Simulation summary

Calculations on Sr replacing Ga in wurtzite GaN (charge 0, spin 1/2, about Cs symmetry, nucleus: Ga with 4 N at 1.93 to 1.95 Å, 4.61 Å from the atom with the most spin, mean of 2 alike) with HSE06 (remark: rough, as it's sensitive to the k-mesh; the isotropic part lacks core polarization) yield a gallium-69 contact hyperfine constant of -2.28 MHz and a ⁶⁹Ga anisotropic hyperfine parameter b (A∥ = a + 2b) of 3.10 MHz.